Computed values

According to optB86b-vdW, a 180°-twisted (antiparallel) PtSe2 bilayer whose stacking slides from AbC AcB to AbC BaC (stacking notation starts at the bottom, capitals mark anions) (remark: not checked against measurements; sensitive to the choice of valence shells) has a shear domain wall energy (Frenkel-Kontorova model) of 0.919 eV/nm, a tensile domain-wall energy per unit length in the FK model of 1.533 eV/nm and a width of a tensile domain wall in the Frenkel–Kontorova model of 4.51 nm.

According to rev-vdW-DF2, a 180°-twisted (antiparallel) PtS2 bilayer whose stacking slides from AbC AcB to AbC BaC (out-of-plane pressure of 1 GPa, stacking labeled bottom to top, anions in uppercase) (remark: not checked against measurements; sensitive to the choice of valence shells) has a shear domain wall energy (Frenkel-Kontorova model) of 1.073 eV/nm, a tensile domain-wall energy per unit length in the FK model of 1.784 eV/nm and a width of a tensile domain wall in the Frenkel–Kontorova model of 4.22 nm.

According to r²SCAN+rVV10, 2L WSe2 (R-type, AbA BcB → AbA CaC sliding) (out-of-plane pressure of 8 GPa, stacking labeled bottom to top, anions in uppercase) (remark: not checked against measurements) has a shear domain wall energy (Frenkel-Kontorova model) of 1.829 eV/nm, a tensile domain-wall energy per unit length in the FK model of 2.885 eV/nm and a width of a tensile domain wall in the Frenkel–Kontorova model of 3.44 nm.

At the r²SCAN+rVV10 level, a parallel-aligned BN homobilayer undergoing in-plane interlayer translation from Ab Bc to Ab Ca registry (out-of-plane pressure of 8 GPa, stacking labeled bottom to top, anions in uppercase) (remark: not checked against measurements) shows a shear domain wall energy (Frenkel-Kontorova model) of 1.305 eV/nm, a tensile domain-wall energy per unit length in the FK model of 2.079 eV/nm and a width of a tensile domain wall in the Frenkel–Kontorova model of 6.26 nm.

At the r²SCAN+rVV10 level, a 180°-twisted (antiparallel) SnS2 bilayer whose stacking slides from AbC AcB to AbC BaC (out-of-plane pressure of 2 GPa, stacking labeled bottom to top, anions in uppercase) (remark: not checked against measurements) shows a shear domain wall energy (Frenkel-Kontorova model) of 1.057 eV/nm, a tensile domain-wall energy per unit length in the FK model of 1.719 eV/nm and a width of a tensile domain wall in the Frenkel–Kontorova model of 4.37 nm.

At the optB86b-vdW level, an antiparallel bilayer of HfS2 sliding from AbC AcB to AbC BaC stacking (under a vertical pressure of 1 GPa, sites lettered from the bottom, anions in capitals) (remark: not checked against measurements; sensitive to the choice of valence shells) shows a shear domain wall energy (Frenkel-Kontorova model) of 0.797 eV/nm, a tensile domain-wall energy per unit length in the FK model of 1.241 eV/nm and a width of a tensile domain wall in the Frenkel–Kontorova model of 6.15 nm.

At the r²SCAN+rVV10 level, a 0°-aligned InSe bilayer with one layer shifting laterally from AbbA BccB to AbbA CaaC registry (out-of-plane pressure of 8 GPa, stacking labeled bottom to top, anions in uppercase) (remark: not checked against measurements) shows a shear domain wall energy (Frenkel-Kontorova model) of 1.454 eV/nm, a tensile domain-wall energy per unit length in the FK model of 2.444 eV/nm and a width of a tensile domain wall in the Frenkel–Kontorova model of 2.52 nm.

According to LDA, a 180°-twisted (antiparallel) SnSe2 bilayer whose stacking slides from AbC AcB to AbC BaC (εxx = εyy = -2%, atomic planes listed from the bottom, A/B/C for anions and a/b/c for cations) (remark: not checked against measurements) has a shear domain wall energy (Frenkel-Kontorova model) of 0.886 eV/nm, a tensile domain-wall energy per unit length in the FK model of 1.484 eV/nm and a width of a tensile domain wall in the Frenkel–Kontorova model of 5.04 nm.

At the rev-vdW-DF2 level, 2L MoSe2 (R-type, AbA BcB → AbA CaC sliding) (out-of-plane pressure of 0.5 GPa, stacking labeled bottom to top, anions in uppercase) (remark: not checked against measurements; sensitive to the choice of valence shells) shows a shear domain wall energy (Frenkel-Kontorova model) of 1.007 eV/nm, a tensile domain-wall energy per unit length in the FK model of 1.609 eV/nm and a width of a tensile domain wall in the Frenkel–Kontorova model of 5.42 nm.

At the r²SCAN+rVV10 level, an α-In2Se3 bilayer with inward-facing fourfold-coordinated sides along the AcBbA BcCaB → AcBbA CaAbC sliding path (εxx = εyy = +2%, atomic planes listed from the bottom, A/B/C for anions and a/b/c for cations) (remark: not checked against measurements; a layer's own planes slip at some shifts, so it may keep its form only by symmetry) shows a shear domain wall energy (Frenkel-Kontorova model) of 0.695 eV/nm, a tensile domain-wall energy per unit length in the FK model of 1.237 eV/nm and a width of a tensile domain wall in the Frenkel–Kontorova model of 6.07 nm.